{"formula": "Th solute atom at the Σ3 (112) symmetric tilt grain boundary about [1-10] in fcc Ir", "case": "Ir-site substitution, d = 1.4 Å from the GB plane, GB area per solute 0.72 nm²", "xc": "r2SCAN meta-GGA", "remark": "this method missed its lab check", "segregation energy from a substitutional site in bulk Ir (negative if bound) [eV]": -0.58}